Computed values

According to vdW-DF-cx, the (001) surface of Ti2Au in I4/mmm (11.1 Å film) has an electron work function of 4.20 eV.